Crystal & Space group & Theory & Result \\
\hline
rhombohedral TcAg$_6$Cl$_{12}$ & R$\bar{3}$ & r2SCAN+rVV10 & formation energy -0.8 eV per atom \\
hexagonal Ni$_2$HfYP$_2$ & P6$_3$/mmc & r2SCAN & elastic constant (C11) 322 GPa; elastic constant (C12) 130 GPa; elastic constant (C13) 84.7 GPa; elastic constant (C33) 231 GPa; elastic constant (C44) 87.1 GPa \\